Calculated properties

[GGA-PBEsol] NiAuIn₂ [C2/m, no. 12]: length of lattice vector a = 10.76 Å, lattice constant b = 9.025 Å, unit cell dimension c = 5.423 Å, angle β between the conventional lattice vectors a and c = 117.8 degrees
[GGA-PBEsol] Mg₂CdZn₃O₆ [Cm, no. 8], Ga-for-Zn substitution (Ga_Zn) (site 3 of 3), 11.1% Ga: length of lattice vector a = 12.05 Å, lattice constant b = 3.304 Å, unit cell dimension c = 7.830 Å, ⟨dNN⟩ (dopant site, 4-fold coordination) = 1.887 Å, change in average atomic volume = 0.505 %
[LDA] RbLiO [P6₃/mmc, no. 194], Ni-for-Li substitution (Ni_Li), 1 in 8: length of lattice vector a = 3.398 Å, unit cell dimension c = 8.650 Å, ⟨dNN⟩ (dopant site, 3-fold coordination) = 1.972 Å, change in average atomic volume = 0.699 %
[GGA-PBEsol] baddeleyite-type NbNO [P2₁/c, no. 14], C-for-N substitution (C_N), 25% C: length of lattice vector a = 4.978 Å, lattice constant b = 5.095 Å, unit cell dimension c = 5.111 Å, ⟨dNN⟩ (dopant site, 4-fold coordination) = 2.145 Å, change in average atomic volume = 1.101 %
[GGA-PBE] TaMoCN [P3m1]: length of lattice vector a = 2.948 Å, unit cell dimension c = 11.49 Å
[GGA-PBEsol] ordered CoGe₀.₁₂₅Si₀.₈₇₅ [R3, no. 146], Pt-for-Co substitution (Pt_Co) (site 4 of 4), 1 in 16: length of lattice vector a = 6.264 Å, unit cell dimension c = 15.45 Å, ⟨dNN⟩ (dopant site, 13-fold coordination) = 2.601 Å, change in average atomic volume = 2.019 %
[GGA-PBEsol] CdPtF₆ [R-3, no. 148], Au-for-Cd substitution (Au_Cd), 1 in 4: length of lattice vector a = 5.159 Å, unit cell dimension c = 14.58 Å, change in average atomic volume = 0.043 %
[r²SCAN] ordered Ta₀.₅Nb₀.₅P [Pc, no. 7], Se-for-P substitution (Se_P) (site 2 of 2), 1 in 16: length of lattice vector a = 4.724 Å, lattice constant b = 4.725 Å, unit cell dimension c = 6.183 Å, ⟨dNN⟩ (dopant site, 6-fold coordination) = 2.592 Å, change in average atomic volume = 0.628 %
[GGA-PBEsol] ordered CdS₀.₅Se₀.₅ [P4/mmm, no. 123]: length of lattice vector a = 3.905 Å, unit cell dimension c = 5.529 Å, crystallographic density Dx = 6.613 g/cc, average nearest-neighbor distance = 2.762 Å, separation of the closest pair of atoms = 2.762 Å
[r²SCAN] ordered Sn₀.₂Ge₀.₂Si₀.₆ [R3m, no. 160]: length of lattice vector a = 4.039 Å, unit cell dimension c = 49.63 Å
[GGA-PBEsol] ZnGeN₂ [R3m, no. 160]: length of lattice vector a = 3.183 Å, unit cell dimension c = 15.76 Å, crystallographic density Dx = 5.982 g/cc, average nearest-neighbor distance = 1.873 Å, separation of the closest pair of atoms = 1.780 Å
[r²SCAN] Zr₂CN [R-3m, no. 166]: length of lattice vector a = 3.291 Å, unit cell dimension c = 32.22 Å
[GGA-PBE] NiZnSn₂ [P-3m1, no. 164], under -2% of biaxial strain in the (0001) plane: length of lattice vector a = 4.156 Å, unit cell dimension c = 5.140 Å
[PBE+D3(BJ)] ordered GaTe₀.₅Se₀.₅ [P3m1, no. 156], Bi-for-Te substitution (Bi_Te) (site 2 of 2), 1 in 8: length of lattice vector a = 3.926 Å, unit cell dimension c = 16.26 Å, ⟨dNN⟩ (dopant site, 3-fold coordination) = 2.745 Å, change in average atomic volume = -0.362 %
[r²SCAN] Ti₂ZrCN₂ [I4mm, no. 107]: length of lattice vector a = 3.110 Å, unit cell dimension c = 13.32 Å
[GGA-PBE] InP: length of lattice vector a = 5.959 Å, crystallographic density Dx = 4.577 g/cc, average nearest-neighbor distance = 2.580 Å, average distance between P and its 4 nearest neighbours = 2.580 Å; vs lab value: a = 5.87 Å (cubic, single crystal), density 4.81 g/cm³